First-principles data

rev-vdW-DF2 run on a layer of atomic H on the Al/Sc-terminated Al3Sc(111) surface, 10.3 H atoms/nm² (remark: this method missed its lab check on pure metals) finished: mean adsorption energy per H atom (H taken from gaseous ½ H2, negative if exothermic) = -0.27 eV
rev-vdW-DF2 run on layer of atomic H on the stepped Ir(211) surface, H areal density 9.6 atoms nm⁻² (remark: this method missed its lab check on pure metals) finished: mean adsorption energy per H atom (H taken from gaseous ½ H2, negative if exothermic) = -0.65 eV